Calculated properties

formula	system	method	result
CuAl2-type iron digermanide	Ta replacing Ge, on 1 of 16 sublattice sites	r2SCAN meta-GGA	energy of substitution -0.19 eV
quaternary Heusler SnCoRhMn(1 1 0) surface	4.3 Å thick	HSE06 hybrid DFT	theoretical Eg 0.00 eV